DFT results

orthorhombic Hg₂AgAu (Pmm2), (001)-plane biaxial strain: -2.25%, cell clamped out of plane by DFT (PBEsol) -> density of states at the Fermi level 0.316 states/eV per atom, mean in-plane stress, positive in tension -6.160 GPa
PtBi4 (P4/nbm), +1.8% shear strain between [110] and [001] by DFT (PBE) (remark: doubtful) -> density of states at the Fermi level 0.463 states/eV per atom
WC-type niobium nitride (P6̄m2), at the lattice parameters of WN by WC -> density of states at the Fermi level 0.097 states/eV per atom
cubic InAgPdMn (F4̄3m) by DFT (PBEsol) -> density of states at the Fermi level 0.477 states/eV per atom, mean Fermi velocity 6.570 10⁵ m/s, spin polarisation near the Fermi level -31.23 %, largest spin moment on one atom 3.863 μB